Q: What does r2SCAN+rVV10 give for Fm-3m Pt(111) on Ibam Ba2ZnSb2(010) (remark: this method failed a lab check: work of separation)?
A: The work of separation per unit area is 2.03 J m-2.

Task: estimate the r2SCAN+rVV10 result for BaAgSb(10-10)/RbTmS2(0001), coincidence cell 2.
Answer: work of separation per unit area 0.149 J m-2, minimum atom–atom distance between film and substrate 3.29 Å and interface dipole barrier 1.40 eV

Task: estimate the r2SCAN+rVV10 result for TbZn(100)/Al(100).
Answer: work of separation per unit area 2.42 J m-2, minimum atom–atom distance between film and substrate 2.87 Å and interfacial contact potential -1.14 eV

Task: estimate the r2SCAN+rVV10 result for Pmn21 Ag3PSe4(110) on P21/c As2S3(010).
Answer: work of separation per unit area 0.283 J m-2, minimum atom–atom distance between film and substrate 2.79 Å and interface dipole barrier 0.278 eV